First-principles data

| formula | symmetry | case | functional | result |
|---|---|---|---|---|
| rhombohedral Al2CS | No. 160 | P_C defect, at a (0001) biaxial strain of -3.6% (ordered structure's axes), site fraction 1/7 | PBE | energy of substitution 0.17 eV |
| monoclinic ordered Hf0.5Zr0.5O2(010) surface | No. 11 | 3.6 Å thick film | LDA | electron affinity 2.80 eV |